Formula  Symmetry  Theory  Result
Fe$_3$Ni$_3$B$_2$  P2$_1$, No. 4  r2SCAN meta-GGA  maximum magnetic moment on an individual atom 2.59 Bohr magnetons; volume magnetization μ$_{0M}$ 1.26 T; absolute value of the spin polarization at E$_F$ 38 %; energy change from FM to the most stable non-FM ordering 44 meV per magnetic atom
MnFeCoNiB4  Pm  r2SCAN meta-GGA  maximum magnetic moment on an individual atom 2.11 Bohr magnetons; volume magnetization μ$_{0M}$ 0.00 T; absolute value of the spin polarization at E$_F$ 0.00 %; energy change from FM to the most stable non-FM ordering -39.4 meV per magnetic atom
Ti$_4$VCN$_4$  I4/mmm, No. 139  r2SCAN meta-GGA  maximum magnetic moment on an individual atom 0.76 Bohr magnetons; volume magnetization μ$_{0M}$ 0.00 T; absolute value of the spin polarization at E$_F$ 0.00 %; energy change from FM to the most stable non-FM ordering -33.9 meV per magnetic atom
FeCoBe  I4mm  r2SCAN meta-GGA  maximum magnetic moment on an individual atom 2.86 Bohr magnetons; volume magnetization μ$_{0M}$ 1.67 T; absolute value of the spin polarization at E$_F$ 53 %; energy change from FM to the most stable non-FM ordering 53 meV per magnetic atom
CuPd$_3$O$_4$  Pnnm, No. 58  r²SCAN+U  maximum magnetic moment on an individual atom 0.63 Bohr magnetons; volume magnetization μ$_{0M}$ 0.00 T; energy change from FM to the most stable non-FM ordering -8.8 meV per magnetic atom
La$_2$NbCo$_3$Be$_{12}$  P6/mmm, No. 191  r2SCAN meta-GGA  maximum magnetic moment on an individual atom 1.26 Bohr magnetons; volume magnetization μ$_{0M}$ 0.00 T; absolute value of the spin polarization at E$_F$ 0.00 %; energy change from FM to the most stable non-FM ordering -44 meV per magnetic atom
Mn$_3$Sb  I4/mmm, No. 139  r2SCAN meta-GGA  maximum magnetic moment on an individual atom 3.72 Bohr magnetons; volume magnetization μ$_{0M}$ 0.00 T; absolute value of the spin polarization at E$_F$ 0.00 %; energy change from FM to the most stable non-FM ordering -84.6 meV per magnetic atom
LiCu$_2$Mn$_6$Te$_9$  Imm2, No. 44  r2SCAN meta-GGA  maximum magnetic moment on an individual atom 4.32 Bohr magnetons; volume magnetization μ$_{0M}$ 0.59 T; absolute value of the spin polarization at E$_F$ 100 %; energy change from FM to the most stable non-FM ordering 36 meV per magnetic atom